First-principles data

Q: What does r2SCAN+rVV10 give for La6InGa (space group Pm)?
A: The heat of formation is -0.3 eV/atom.

Task: estimate the PBEsol result for Tl2Pd5Se6 (space group P-3m1).
Answer: magnetization M 0.0 Bohr magnetons per atom

Q: What does rev-vdW-DF2 give for ThRu (space group Cmcm)?
A: The magnetization M is 0.0 Bohr magnetons per atom.

Task: estimate the r2SCAN, of the electrons alone, at long wavelengths result for RbB2F7 (space group Cm).
Answer: index of refraction (n) 1.297 and optical anisotropy Δn 0.009

Task: estimate the r2SCAN result for NiPdH2 (space group I41/amd).
Answer: magnetization M 0.0 Bohr magnetons per atom

Q: What does r2SCAN+rVV10 give for K3Cu4S4 (space group P2/m)?
A: The D_calc is 3.59 g cm⁻³, the energy relative to competing phases is 17 meV/atom, the cohesive energy is 3.67 eV/atom and the density of states at the Fermi level is 0.21 per eV per atom.

Task: estimate the HSE06 result for CsHS2O7 (space group P-1).
Answer: theoretical band-gap energy 7.5 eV

Task: estimate the r2SCAN result for ScZrP2 (space group P4/mmm).
Answer: volume per atom 19 Å^3/atom

Q: What does HSE06 give for yttrium(III) carbonate (space group Cm)?
A: The static εr is 10.

Q: What does r2SCAN give for LiBeBO3 (space group P1)?
A: The D_calc is 2.63 g cm⁻³ and the cohesive energy is 5.99 eV/atom.

Q: What does r2SCAN give for Li2CuTaO4 (space group C2/m)?
A: The volume per atom is 10 Å^3/atom.

Task: estimate the r2SCAN+rVV10 result for LuY2ScCl6 (space group Cm).
Answer: theoretical band-gap energy 0.9 eV